Computed values

the Ni(001)–AlF3(10−10) (rhombohedral trifluoride structure) interface was studied in r²SCAN+rVV10 with HSE06 band edges, where its n-type barrier height equals 2.54 eV.
Within r²SCAN+rVV10 with HSE06 band edges, the orthorhombic Pd3Te2(010)/rhombohedral NaTmS2(10-14) contact (remark: this method failed a lab check: a barrier's change between two metals on one substrate; 4f levels left out) is found to have an n-type barrier height of 1.41 eV and a p-type barrier height of 1.76 eV.